r2SCAN+rVV10 gives a Cl atom (bonded to Si of the surface; one of 2 alike) of reacted GeCl4 (split into Cl2Ge (on Si) and 2 × Cl (on Si)) on bare Si(100) p(2×2) surface with tilted dimers (adsorbed at a surface density of 0.85 × 10¹⁴ per cm²) (remark: other products may be lower) an interatomic distance of the Cl-Si bond (adsorbate to substrate) of 2.08 angstrom and a vertical distance above the highest heavy atom of the adsorbate-free surface of 1.7 angstrom.